Simulation summary

Q: What does r2SCAN give for ordered Sc-for-Al substitution (1 per 8 Al sites) in AlN (P6$_{3}$mc) (wurtzite structure, neutral Al7ScN8 cell of symmetry P3m1, in shear on (10-10) along [-12-10], other stresses relaxed)?
A: The Al-N bond length (most elongated bond of this type) under a shear strain of 17.5% is 1.979 Å, the Al-N bond length (most elongated bond of this type) under a shear strain of 21% is 1.999 Å and the Al-N bond length (most elongated bond of this type) under a shear strain of 24.5% is 2.024 Å.